Computed values

TiCr$_{2}$Ge$_{6}$ [C222, No. 21]; LDA; net moment: 0.10 μB/atom
Cr$_{3}$MnNi$_{2}$B$_{4}$ [Cmcm, No. 63]; GGA-PBE; net moment: 0.10 μB/atom
Cs$_{2}$K$_{4}$Co$_{2}$O$_{5}$ [P4$_{2}$/mnm, No. 136]; r²SCAN; net moment: 0.00 μB/atom
MnZnPd$_{2}$ [Pmmm, No. 47]; GGA-PBE; net moment: 1.09 μB/atom
VAl$_{3}$O$_{6}$ [R3, No. 146]; LDA; net moment: 0.20 μB/atom
Nb$_{2}$TiVO$_{8}$ [Cm, No. 8], uniaxial [010] strain of -0.75%; GGA-PBEsol; net moment: 0.18 μB/atom
ZrCrN2 [P4/mmm]; GGA-PBEsol; net moment: 0.73 μB/atom
NiAgCu [P3m1]; GGA-PBEsol; net moment: 0.06 μB/atom